Computed values

Crystal  System  Functional  Remark  log₁₀(r(TiN(100))/r(SiO2)), T = 250 °C  log₁₀(r(TiN(100))/r(SiO2)), T = 350 °C
bare TiN(100) vs. a-SiO2, σ(OH) = 4.1 nm⁻²  initial uptake of (2,4-dimethylpentadienyl)(ethylcyclopentadienyl)ruthenium after the inhibitor ethanol (100 Pa; a full layer wherever it stays), precursor at 10 Pa  transition-state theory on r2SCAN+rVV10 (no better than guessing on published processes)  this method missed its lab check on sticking probabilities; first steps on ideal surfaces, not a film's selectivity; one patch of a glass that a learned potential made; the slab has a lower form; this approach missed its lab check on selectivity; uptake on SiO2 is rough; uptake on TiN(100) is rough  -53.6  -45.9